DFT results

| Formula | Space group | Method | Remark | ΔHf [eV/atom] |
|---|---|---|---|---|
| ordered Mg3Si0.5Ge1.5 | Amm2, orthorhombic | LAK | doubtful: it includes the strain energy of another functional's geometry | -0.01 |